Within rev-vdW-DF2, the band of the torsion of OH bonded to Si (mixed with the motion of the slab's own bonds; skeletal bend at Si bonded to four O; the lower in wavenumber of 2 such; one mode per cell) at the reacting site after the step O-H* + Hf(NEtMe)4 → O-Hf(NEtMe)3* + HNEtMe on amorphous SiO2 with 4.1 OH per nm² (1.5 nm² cell) (remark: not checked against measurements; one small patch, and a learned potential made the glass; the product may have lower forms; less sure, as it couples to atoms that were held) is found to have an integrated IR absorption intensity per cell, polarised along the surface normal of 0.0 km/mol.